Within harmonic transition-state theory on r2SCAN+rVV10//rev-vdW-DF2, the dissociation step *MoO₂(CH₃)Cl → *MoO₂Cl + *CH₃ on the (111) facet of Mo (remark: the same calculation in rev-vdW-DF2 missed its lab check on barriers) is found to have a log10 k_f(200 °C) in s⁻¹ of 12.5, a log10 k_f(300 °C) in s⁻¹ of 12.5, a log10 k_f(400 °C) in s⁻¹ of 12.6 and a log10 of the site-normalized backward rate constant in s⁻¹ at unit coverages, 300 °C of 9.0.

the reaction Zn(C2H5)F* → ZnF* + C2H5* on Ru(0001) was studied in harmonic transition-state theory on rev-vdW-DF2 (remark: this method missed its lab check on barriers; the saddle is mainly another motion than the bond's breaking), where its log10 k_f(200 °C) in s⁻¹ equals 10.4, its log10 k_f(300 °C) in s⁻¹ equals 10.7, its log10 k_f(400 °C) in s⁻¹ equals 10.9, its log10 of the site-normalized backward rate constant in s⁻¹ at unit coverages, 300 °C equals 5.3 and its log10 of the reaction probability per gas-surface collision at 300 °C equals 0.0.

Within harmonic transition-state theory on optB88-vdW//rev-vdW-DF2, the formation of adsorbed 1,3-cyclohexadiene and H* from cyclo[CH₂CH₂CH₂CHCHCH]* on Rh(111) (chd: 1,3-cyclohexadiene) (remark: the same calculation in rev-vdW-DF2 missed its lab check on barriers) is found to have a log10 k_f(200 °C) in s⁻¹ of 7.7, a log10 k_f(300 °C) in s⁻¹ of 8.6, a log10 k_f(400 °C) in s⁻¹ of 9.3 and a log10 of the site-normalized backward rate constant in s⁻¹ at unit coverages, 300 °C of 6.6.